crystal & system & theory & remark & defect segregation energy with respect to bulk TiSi$_2$ (negative = bound) [eV] \\
\hline
migration of O interstitials along the (011) twin boundary in TiSi$_2$ with the C54 structure & a, b, c in order of increasing length & r2SCAN & not checked against measurements & -0.79 \\